* TiCoAs (space group Pnma), (010) surface, 3.7 Å film: PBEsol density of states within about 0.2 eV of the Fermi level 1.113 states/eV per atom